With PBEsol+U, we obtain for RbMgCrF6(11-20) [P312] (7.8 Å thick film) (remark: doubtful: it includes the strain energy of another functional's geometry) a specific surface energy of 0.78 J/m^2.
Calculations on a substitutional rhenium impurity at the copper site (ReCu) in stannite-type CZGSe (1-in-8 replacement) with HSE06 (remark: doubtful) yield a total magnetic moment per cell of 0.250 μB and a maximum spin magnetic moment on a single atom of 0.019 μB.
Calculations on ZrTiI5Br [Cm] with PBEsol+SOC (remark: doubtful: the k-mesh, or the interpolation on it, may be too coarse) yield a net spin moment of 0.10 Bohr magnetons per atom.
With HSE06, we obtain for MgHgS2(010) [Pna21] (4.1 Å thick film) an ionization potential of 6.80 eV.
With BEEF-vdW, we obtain for a 2D form of CrGe2F6 [P-1] (2-layer-thick film) (remark: doubtful) an electron band mass of 4.56 m_e.
Calculations on the (100) surface of TiCo5 [Cmmm] (7.0 Å film) with BEEF-vdW (remark: doubtful) yield a mean density of states in a window of roughly ±0.2 eV centred on E_F of 1.197 states/eV per atom, a spin polarisation near the Fermi level of -68.37 % and a maximum spin magnetic moment on a single atom of 1.734 μB.
Calculations on AuSn4Sb2(110) [C2/m] (7.9 Å thick film) with vdW-DF yield a calculated E_g of 0.00 eV.
Calculations on the neutral scandium vacancy (VSc) (6-fold site) in Sc2ZnO4 [R3m] (28 atoms per supercell) with HSE06 yield a calculated largest energy gap near the Fermi level of 3.029 eV, a calculated highest occupied to lowest unoccupied eigenvalue gap of 0.998 eV, a total magnetic moment per cell of 3 μB and a maximum spin magnetic moment on a single atom of 0.728 μB.
Calculations on a substitutional gadolinium impurity at the vanadium site (Gd_V) in alpha-Sr2VO4 [I4/mmm] (1-in-5 replacement) with r2SCAN yield a mean density of states in a window of roughly ±0.4 eV centred on E_F of 0.184 states/eV per atom, a spin polarisation near the Fermi level of 94.76 %, a total magnetic moment per cell of 10 μB and a maximum spin magnetic moment on a single atom of 6.843 μB.
With PBEsol, we obtain for a neutral Hf vacancy (site 5 of 5) in Hf5ZrC3N3 [P3m1] (36-atom cell, from the pure elements) a ΔE_f of 3.55 eV.
With PBEsol, we obtain for La2YLuO6 [P21/c] a formation energy from the elements of -3.54 eV per atom.
Calculations on the (010) surface of γ-CsPbI3 [Pnma] (9.5 Å film) with LDA yield an EA of 3.22 eV.